| Crystal | System | Functional | Energy of mixing from ScSb3SeTe5 and ScSb3STe5 as such sheets [meV/atom] |
|---|---|---|---|
| Sc2Sb6SeSTe10 | sheet | PBEsol | 0.002 |